formula & symmetry & method & remark & result \\
\hline
Na$_2$Rb$_2$SSe & P4mm & r2SCAN+rVV10 & doubtful & reciprocal of the direction-averaged inverse hole effective mass 1.498 m_e \\
Sc$_2$In$_2$BN$_5$ & R3m & r²SCAN & - & reciprocal of the direction-averaged inverse hole effective mass 0.808 m_e \\
Sc$_2$In$_3$Ga$_3$N$_8$ & P3m1 & DFT-LDA & - & reciprocal of the direction-averaged inverse hole effective mass 0.423 m_e \\
PbSn$_4$O$_9$ & C2 & GGA-PBEsol & - & reciprocal of the direction-averaged inverse hole effective mass 1.847 m_e \\
Ag$_2$NbAsO$_6$ & P$\bar{1}$ & TASK & - & reciprocal of the direction-averaged inverse hole effective mass 3.101 m_e \\
CsRbLi$_4$As$_2$ & Pmm2 & rVV10+SOC & doubtful & reciprocal of the direction-averaged inverse hole effective mass 0.358 m_e \\
BaSnSeO6 & P312 & MVS & doubtful & reciprocal of the direction-averaged inverse hole effective mass 6.597 m_e \\
Pb$_2$Zn$_2$SSe$_3$ & R3m & r²SCAN & - & reciprocal of the direction-averaged inverse hole effective mass 0.588 m_e \\
ScGe$_2$NbO$_8$ & I$\bar{4}$m2 & GGA-PBEsol & - & reciprocal of the direction-averaged inverse hole effective mass 2.619 m_e; isotropic shear modulus μ (Hill approximation) 84.75 GPa; Hill-averaged Young's modulus 223.7 GPa; C11 347.8 GPa; C12 89.24 GPa \\
Ga4SiGe3O14 & R-3m & r²SCAN & - & reciprocal of the direction-averaged inverse hole effective mass 1.287 m_e \\
Li$_2$SiSe$_3$ & Imm2 & r²SCAN & - & reciprocal of the direction-averaged inverse hole effective mass 0.877 m_e \\
BaYS$_2$F & P4/mmm & r²SCAN & - & reciprocal of the direction-averaged inverse hole effective mass 0.593 m_e \\
BaCaScTaO$_6$ & F$\bar{4}$3m & r²SCAN & doubtful & reciprocal of the direction-averaged inverse hole effective mass 1.318 m_e \\
In$_2$SSe$_2$ & Imm2 & r²SCAN & doubtful & reciprocal of the direction-averaged inverse hole effective mass 1.290 m_e \\
PbMnF$_6$ & R$\bar{3}$m & r2SCAN+rVV10 & doubtful & reciprocal of the direction-averaged inverse hole effective mass 3.183 m_e \\
BaInAlTe$_4$ & P4/nbm & GGA-PBEsol & - & reciprocal of the direction-averaged inverse hole effective mass 0.735 m_e; isotropic shear modulus μ (Hill approximation) 12.46 GPa; Hill-averaged Young's modulus 31.63 GPa; C11 36.64 GPa; C12 14.43 GPa; C13 13.09 GPa \\
Li2Be2PSb & P4mm & r²SCAN & - & reciprocal of the direction-averaged inverse hole effective mass 0.281 m_e \\
Si$_3$Ge$_2$Sn & I$\bar{4}$m2 & rSCAN & - & reciprocal of the direction-averaged inverse hole effective mass 0.140 m_e \\
CsMg2Zn2As3 & Pmmm & GGA-PBEsol & - & reciprocal of the direction-averaged inverse hole effective mass 0.251 m_e; isotropic shear modulus μ (Hill approximation) 21.93 GPa; Hill-averaged Young's modulus 53.73 GPa; Voigt-Reuss-Hill Poisson ratio ν$_{VRH}$ 0.225; polycrystalline P-wave velocity 3.673 km s⁻¹ \\
BaSrSn$_2$Se$_4$ & P2/m & HSE & doubtful & reciprocal of the direction-averaged inverse hole effective mass 0.334 m_e \\
AgAl$_3$P$_2$Te$_2$ & P$\bar{4}$m2 & MGGAC & - & reciprocal of the direction-averaged inverse hole effective mass 0.692 m_e \\
MgCdZnTe3 & Cm & r²SCAN & - & reciprocal of the direction-averaged inverse hole effective mass 0.332 m_e \\
BaMgAsCl & P4/nmm & r²SCAN & - & reciprocal of the direction-averaged inverse hole effective mass 1.101 m_e \\
aluminum niobate & Pnc2 & r2SCAN+D3(BJ)-ATM & doubtful & reciprocal of the direction-averaged inverse hole effective mass 2.002 m_e \\